DFT results

According to MACE-MPA-0 (machine-learned potential), Pt5Ni7 (space group P2) has a K0 of 221 GPa.